DD-RSH-CAM predicts that B$_{\mathrm{Zr}}$ in monoclinic ZrO$_2$ (remark: this method missed its lab check on levels) has an emission bandwidth at 300 K for electron capture by a center of charge 0 of 0.78 eV.

r²SCAN ΔSCF on r²SCAN+rVV10 geometries predicts that a C atom (in C2H5; bonded to 3 H and C) of reacted AlEt3 (split into C4H10Al (on Ge) and C2H5 (on Si)) on bare Si$_{0.5}$Ge$_{0.5}$(100) in the p(2×2) buckled-dimer reconstruction (coverage 0.82 × 10¹⁴ cm⁻²) (remark: its lab check passed, but had no case like this; one random arrangement of the alloy; other products may be lower) has an E$_B$(C 1s) (adsorbate-free surface E$_{vac}$ = 0, calibrated to one experimental line) of 289.37 eV.

HSE06 on r²SCAN geometries predicts that an In atom (with a share of the trapped electrons; neighbours O at 2.10, 2.11, 2.12 and 2.51 Å; nearest metal Ga at 2.76 Å; 1.8 Å from the defect) at an O vacancy (charge 0; the missing O was bonded to 1 In, 1 Ga and 2 Zn; nearest metals Ga at 1.7 Å, In at 1.8 Å, Zn at 2.5 Å, Zn at 2.6 Å and Ga at 3.4 Å) in non-crystalline InGaZnO$_4$ formed by cooling at 270 kelvin per picosecond (remark: such values missed their lab check, which had only other elements; a learned potential made the glass) has a ¹¹⁵In NMR quadrupolar coupling parameter C_Q of -216 MHz and a quadrupolar asymmetry of 0.84.

transition-state theory on r²SCAN+rVV10 gives an isolated Cu adatom at an Sb-alloyed A-type step edge on Cu(111) (Sb in alternate edge sites) (remark: this method missed its lab check on barriers; the adatom is metastable, as it's lower once it enters or rearranges the surface; the added element's arrangement is assumed) a Γ$_{hop}$ per path on the terrace at 25 °C of 4.1e+10 s⁻¹ and a Γ$_{hop}$ per path on the terrace at 100 °C of 8.9e+10 s⁻¹.

ωB97X-D3(BJ) predicts that gaseous LiF⁻ (doublet, anion of: lithium fluoride) has a Li–F distance of 1.632 Å.

HSE06-D3(BJ)//r²SCAN+rVV10 predicts that the reaction O-H* + SnBr4 → O-SnBr3* + HBr (first ligand exchange) on wurtzite ZnO(0001) with a bridging hydroxyl coverage of 5.6 OH/nm² (surface supercell of 1.08 nm²) (remark: not checked against measurements; the polar slab has an unscreened field) has a precursor-state adsorption energy before reaction (negative = bound) of -3.18 eV, a reaction energy after desorption of the gaseous product, relative to the separated reactants of -0.31 eV, an energy of the separated products relative to the separated reactants, at the best site found of -1.51 eV, a reaction energy from separated reactants to adsorbed products, before desorption of -0.80 eV and an E$_{des}$ of the gaseous product of 0.49 eV.

HSE06 predicts that (Zn, Ta)-codoped w-GaN with Zn on 8.33% and Ta on 4.17% of cation sites (stress-free, Ga$_{42}$Zn$_4$Ta$_2$N$_{48}$ SQS supercell, one configuration) (remark: this method missed its lab check) has a computed bandgap (counting any defect levels) of 2.96 eV.

r2SCAN gives an O atom (bonded to 1 Ga and 2 Zn; 2.35 Å from the defect) at an O vacancy (charge 0; the missing O was bonded to 1 In and 2 Ga; nearest metals Ga at 1.4 Å, In at 1.7 Å, Ga at 2.9 Å, Zn at 3.3 Å and Ga at 3.4 Å) in amorphous multicomponent oxide with In, Ga and Zn cations in a mole ratio of 1:2:1 (remark: not checked against measurements; a learned potential made the glass; with the core hole its sign may differ) an initial-state O 1s core-level binding energy shift relative to the O average in the defect-free film of -0.14 eV and an O 1s binding energy shift in the initial-state approximation, relative to the same atom without the defect of 0.26 eV.

r²SCAN+rVV10 predicts that wurtzite Al0.67Sc0.33N with C on 2.08% of the anion sites and O on 2.08% of the anion sites (stress-free, one quasi-random Al32Sc16CN46O cell, single domain) (remark: not checked against measurements) has an e33 piezoelectric coefficient of 2.53 C m⁻², an e31 piezoelectric coefficient of -0.75 C m⁻², an e15 piezoelectric coefficient of -0.24 C m⁻² and a piezoelectric modulus e$_{31}$,f of a laterally clamped film of -2.34 C m⁻².

rev-vdW-DF2 predicts that the elementary step Al(CH$_3$)Cl* → Al(CH$_3$)* + Cl* at the Al/Rh-terminated (110) surface of RhAl has a d(Al–Cl) at the transition state for the bond being cleaved of 2.71 Å, an imaginary frequency of the transition state (magnitude, rigid slab) of 74 cm⁻¹, a net atomic Bader charges summed over the adsorbate in the transition state of 0.40 e and a zero-point vibrational energy correction to the forward reaction barrier of -0.01 eV.

HISS predicts that O-deficient site (V_O) with added N close to the a-HfO$_2$/a-InGa$_3$Zn$_2$O$_8$ interface (within non-crystalline InGa$_3$Zn$_2$O$_8$, 0.7 Å from interface no. 1) (remark: one site in one model; includes a wider rearrangement of the stack; not checked against measurements) has a binding energy of N relative to a free N atom (positive if bound), charge state +1 before and after binding of 4.13 eV.

r²SCAN on HSE06 geometries predicts that the (N$_{\mathrm{O}}$ + Ga$_{\mathrm{Si}}$) complex in α-quartz SiO$_2$ (#154) (charge +1, spin 1/2, about C1 symmetry, nucleus: O with 2 Si at 1.59 to 1.63 Å, 2.72 Å from the atom with the most spin) (remark: in a test radical the isotropic part was over 25% off the all-electron value) has a ¹⁷O hyperfine coupling (A$_{xx}$ + A$_{yy}$ + A$_{zz}$)/3 of -7.22 MHz and a ¹⁷O anisotropic hfi parameter (A∥ − a)/2 of -4.96 MHz.

r²SCAN+rVV10 gives vacancy-compensated Ca-doped Pca2₁ Hf$_{0.5}$Zr$_{0.5}$O$_2$, Ca on 3.12% of cation sites and vacancies on 1.56% of O sites (stress-free, Zr$_{16}$Hf$_{15}$CaO$_{63}$ SQS supercell, one configuration) an effective coordination number of O of 3.4 and an average bond length of O of 2.137 Å.

LDA gives rutile TiO$_2$ with 1 Pb_Ti and 1 V_O per 16-f.u. cell (most stable configuration found, cell and ions fully relaxed, Cm symmetry, ideal rutile axes (a ≤ b)) (remark: not checked against measurements; the rutile cell is partly reconstructed; the rutile cell can't hold a distortion that may lower it; undoped rutile TiO2 comes out much too soft; includes local shifts around the defects) a site-averaged Ti polar displacement δ$_a$ of 0.003 Å, an average polar shift of Ti in the b direction of 0.003 Å and a mean polar off-centring of titanium along the c axis of 0.034 Å.

ωB97X-D3(BJ) predicts that gaseous Cu(dmap)2⁻ (singlet, rearranged, anion of: bis(1-dimethylamino-2-propoxo)copper) has a zero-point vibrational energy of 9.330 eV.

rev-vdW-DF2 gives the reaction RuF* → Ru* + F* on Ru(0001) precovered with 5.9 N per nm² (1.02 nm² cell) (remark: this method missed its lab check on clean surfaces' barriers; the layer rearranges into a higher form than its reference, and a lower one may exist) an E$_{TS}$ − E$_{IS}$, with the adsorbed reactant as initial state of 1.05 eV, an E$_a$ of the reverse step, with the products adsorbed apart as the reference of 0.31 eV and a difference in gas-referenced transition-state energy between the covered and clean surfaces (covered − clean) of 0.49 eV.